{"compound": "clean Cu(111) vs. amorphous SiO2 with 4.1 OH/nm²", "system": "initial uptake of isopropoxodimethylaluminium after the inhibitor butanethiol (100 Pa; a full layer wherever it stays), precursor pressure of 10 Pa", "method": "transition-state theory on rev-vdW-DF2//r2SCAN+rVV10 (no better than guessing on published processes)", "remark": "this method missed its lab check on sticking probabilities; first steps on ideal surfaces, not a film's selectivity; one patch of a glass that a learned potential made; the reference surface relaxed to a lower form; the slab has a lower form; this approach missed its lab check on selectivity; uptake on Cu(111) is rough; uptake on SiO2 may be too high", "log10(R_Cu(111)/R_SiO2) for uptake at 150 °C": -37.9, "log10(R_Cu(111)/R_SiO2) for uptake at 250 °C": -31.8}